Computed values

chlorine diffusion along the CSL heterointerface of Mo(110) and N-terminated TaN(0001) in the WC structure, matched at 15:14 surface cells, rotated by 0.4°, TaN strained by 1.4% and -0.7%; RPBE (remark: the same calculation in r2SCAN missed its lab check; an idealized interface); migration barrier of the pair of substitutional Cl and a vacancy on Mo sites (along [-111]): 3.23 eV; migration barrier of the pair of substitutional Cl and a vacancy on Mo sites (along [1-12]): 1.76 eV; migration barrier of the Cl interstitial or interstitialcy (along [-111]): 2.71 eV; migration barrier of the Cl interstitial or interstitialcy (along [1-12]): 1.71 eV